r2SCAN (VASP, relaxed, arrangements: 6, force limit: 0.02) predicts that Si hopping along Si³⁺-O-Si⁴⁺ in amorphous SiO2 with an oxygen vacancy (across 4: Si-O-Si 119°) has a final-state energy relative to the initial state of the hop of 0.120 eV.
r2SCAN (CP2K, relaxed, arrangements: 3, cutoff ry: 1200, force limit: 0.025) predicts that germanium diffusion via O–Si⁴⁺–O around site 28 in SiO2/Si(110) interface model D (∠Si–O–Si = 158° and 135°) has a final-state energy relative to the initial state of the hop of -0.720 eV.